Task: estimate the the RPA on a reaction (on r²SCAN's orbitals) result for LiYRuH6 (F-43m, no. 216).
Answer: RPA mean reaction energy for full H2 release 1.43 eV per molecule

Q: What does the RPA on a reaction (on r²SCAN's orbitals, with some energies from r²SCAN) give for Rb2SrBe2H8 (R-3m) (remark: from its rivals)?
A: The RPA mean reaction energy for full H2 release is 1.41 eV per molecule.

Q: What does the RPA on a reaction (on r²SCAN's orbitals) give for CsMgH3 (R-3m)?
A: The RPA mean reaction energy for full H2 release is 1.17 eV per molecule.

Q: What does the RPA on a reaction (on r²SCAN's orbitals, with some energies from r²SCAN) give for Rb2Mg3H8 (C2/m, no. 12) (remark: from its rivals)?
A: The RPA mean reaction energy for full H2 release is 1.09 eV per molecule.

Q: What does the RPA on a reaction (on r²SCAN's orbitals, with some energies from r²SCAN) give for LiMgAlH6 (R3, no. 146) (reaction: emptying_H2) (remark: from its rivals)?
A: The RPA mean reaction energy for full H2 release is 0.65 eV per molecule.

Task: estimate the the RPA on a reaction (on r²SCAN's orbitals) result for K2LiAlH6 (R-3m, no. 166).
Answer: RPA mean reaction energy for full H2 release 1.09 eV per molecule

Q: What does the RPA on a reaction (on r²SCAN's orbitals, with some energies from r²SCAN) give for LiMgH3 (R3c) (remark: from its rivals)?
A: The RPA mean reaction energy for full H2 release is 1.14 eV per molecule.

Q: What does the RPA on a reaction (on r²SCAN's orbitals, with some energies from r²SCAN) give for BaMgH4 (Cmcm, no. 63) (remark: from its rivals and with the correction of another form of a product)?
A: The RPA mean reaction energy for full H2 release is 1.43 eV per molecule.

Task: estimate the the RPA on a reaction (on r²SCAN's orbitals, with some energies from r²SCAN) result for KLiBeH4 (P6_3, no. 173) (remark: from its rivals).
Answer: RPA mean reaction energy for full H2 release 1.35 eV per molecule